{"compound": "Ba₄GeSiS₈ (010) surface", "space_group": "#26", "system": "Ba-terminated, with 2 S beneath", "method": "r²SCAN+rVV10", "mean in-plane tensile surface stress [N/m]": 0.2}
{"compound": "ZrCuSi (001) surface", "space_group": "#62", "system": "Cu-terminated, with Si beneath", "method": "r²SCAN", "mean in-plane tensile surface stress [N/m]": 1.8}
{"compound": "LaAl₂Ge₂ (101̄0) surface", "space_group": "#164", "system": "terminated by a half-occupied layer of La, with AlGe beneath", "method": "r²SCAN", "mean in-plane tensile surface stress [N/m]": 1.0}
{"compound": "stannite CuZn₂GaS₄ (101) surface", "system": "terminated by a half-occupied layer of Cu, with S beneath", "method": "r²SCAN", "mean in-plane tensile surface stress [N/m]": -0.3}
{"compound": "lacunar spinel GaMo₄Se₈ (100) surface", "system": "terminated by 4 Se, with 2 Mo beneath", "method": "r²SCAN", "mean in-plane tensile surface stress [N/m]": 1.0}
{"compound": "Sc₃AsTe₃ (112̄0) surface", "space_group": "#176", "system": "terminated by a half-occupied layer of As, with Sc beneath", "method": "r²SCAN+rVV10", "mean in-plane tensile surface stress [N/m]": 0.7}
{"compound": "Ca5Sn2As6", "space_group": "Pbam", "system": "(100) surface, ending in half a plane of Ca over As", "method": "r²SCAN+rVV10", "mean in-plane tensile surface stress [N/m]": 0.6}
{"compound": "Mg₈Pd₂Zn (201) surface", "space_group": "#12", "system": "Mg-terminated, with Mg and Mg beneath", "method": "r²SCAN", "mean in-plane tensile surface stress [N/m]": 1.5}